Calculated properties

Compound	Space group	Theory	Hole mass (harmonic mean over directions) [m_e]	Shear modulus (Hill average) [GPa]	Young's modulus (Hill average) [GPa]	Poisson's ratio (Hill average)	Longitudinal speed of sound in a polycrystal [km/s]	Transverse speed of sound in a polycrystal [km/s]
AgYCa₂Se₄	P2/m	DFT-PBEsol	0.489	28.47	73.81	0.296	4.397	2.366